| Crystal | Space group | Case | Method | ⁶⁹Ga quadrupolar coupling constant CQ [MHz] | Site spin magnetisation (Voronoi-cell integration) [electrons] |
|---|---|---|---|---|---|
| beta-Ga2O3 | - | nitrogen in an interstitial position, charge 0, spin 1/2, about C1 symmetry, nucleus: Ga with 6 O at 1.90 to 2.07 Å, 2.72 Å from the atom with the most spin | r2SCAN on HSE06 geometries | -13.0 | 0.013 |
| gallium nitride GaN | - | nickel at the gallium position, charge -1, spin 1, about C1 symmetry, nucleus: Ga with 4 N at 1.91 to 1.96 Å, 3.13 Å from the atom with the most spin | r2SCAN on HSE06 geometries | -9.51 | 0.003 |
| indium gallium zinc oxide InGaZnO4 | P2/m | osmium at the gallium position, Ga and Zn ordered in rows, charge +2, spin 1/2, about Cs symmetry, nucleus: Ga with 4 O at 1.87 to 1.93 Å, 3.19 Å from the atom with the most spin | DD-PBE0 on HSE06 geometries | 11.3 | -0.001 |